First-principles data

With rVV10, we obtain for a Sb-for-Se substitution (Sb_{Se}) (site 1 of 4) in triclinic HfSn3Se8 (No. 2) (1 in 16) a calculated ε(lowest unoccupied) − ε(highest occupied) of 0.000 eV.
Calculations on Ca2CrTaO6 (C2/m) with r2SCAN+rVV10 (remark: not the ground state) yield a maximum atom-resolved spin moment of 2.500 μB.
With BEEF-vdW, we obtain for orthorhombic Cu2CdSiS2Se2 (No. 42) a harmonic mean of the directional hole effective masses of 0.440 m_0.
With HSE12s, we obtain for the (100) surface of monoclinic MgGaAs (No. 5) (14.8 Å film) a calculated bandgap energy of 0.45 eV.
With HSE06, we obtain for the (110) surface of orthorhombic Cu2SnS2Se (No. 36) (11.6 Å film) an ionization potential (IP) of 5.41 eV.
Calculations on a Zr-for-Sc substitution (Zr_{Sc}) (site 2 of 3) in tetragonal Sc5Ru4Rh (No. 123) (1 in 20) with r2SCAN yield a DOS within ~0.4 eV of E_F of 0.679 states/eV per atom.
With SG4, we obtain for BeCdGe2As4 (I-4) a calculated maximum gap around the Fermi energy of 0.333 eV and a calculated ε(lowest unoccupied) − ε(highest occupied) of 0.333 eV.
With PBEsol, we obtain for the (100) surface of tetragonal CoPdP (No. 129) (5.3 Å film) a DOS within ~0.2 eV of E_F of 0.595 states/eV per atom.
In the lab, W2C (phase not stated) shows a work function of 4.58 eV (Richardson value, A = 190 A/cm2K2, thermionic emission). Calculations on the (11-20) surface of trigonal ditungsten carbide (W2C) (No. 162) (10.4 Å film) with r2SCAN yield a vacuum work function of 3.81 eV.
With vdW-DF3-opt2, we obtain for the (110) surface of ScHfIrCu (F-43m) (4.5 Å film) a DOS within ~0.2 eV of E_F of 0.964 states/eV per atom.
Calculations on trigonal Mg7Pd2Ag (No. 156) with r2SCAN+rVV10 yield a DOS within ~0.2 eV of E_F of 0.388 states/eV per atom.
With PBEsol, we obtain for a neutral Ni antisite on the Mn site (Ni_{Mn}) in tetragonal MnNi3 (No. 139) (32-atom cell, Mn-rich) (remark: not the ground state) a formation energy of 0.22 eV.
With PBEsol, we obtain for Sc3TaNb2C6 (C2/m) a DOS within ~0.4 eV of E_F of 0.168 states/eV per atom, an arithmetic mean of the Voigt and Reuss shear moduli of 176.0 GPa, a Hill-averaged Young's modulus of 424.9 GPa, a ν_VRH of 0.207, a longitudinal wave velocity of the polycrystalline aggregate of 8.294 km/s and a transverse wave speed c_T in a polycrystalline solid of 5.040 km/s.
With r2SCAN, we obtain for a Cd-for-Ag substitution (Cd_{Ag}) in cubic CaPt4Ag (No. 216) (1 in 8) a lattice parameter a of 7.542 Å, an average distance from the dopant site to its 16 nearest neighbors of 3.160 Å and a relative change in volume per atom of 0.193 %.
With r2SCAN+SOC, we obtain for a Pb-for-Bi substitution (Pb_{Bi}) in hexagonal LaNiBi (No. 194) (1 in 12) (remark: doubtful: it includes the strain energy of another functional's geometry) a ΔE_sub of 0.53 eV.
With PBEsol, we obtain for a La-for-Pu substitution (La_{Pu}) in hexagonal plutonium trichloride (PuCl3) (No. 176) (1 in 6) a net spin magnetisation per cell of 25 μB and a maximum atom-resolved spin moment of 4.741 μB.